crystal & space group & system & method & result \\
\hline
Ba2CrNbO6 & P63/mmc & (10-10) surface, ending in half a plane of O over Ba3Nb2O2 & r2SCAN+U & perpendicular relaxation of the outermost oxygen atoms away from the slab's central plane 0.42 Å \\
(103) tetragonal Ag₂Ca₃Zn surface & No. 123 & Ag2Ca3Zn-terminated, with Ag2Ca3Zn beneath & r²SCAN & perpendicular relaxation of the outermost calcium atoms away from the slab's central plane 0.03 Å; perpendicular relaxation of the outermost silver atoms away from the slab's central plane -0.28 Å; perpendicular relaxation of the outermost zinc atoms away from the slab's central plane -0.25 Å \\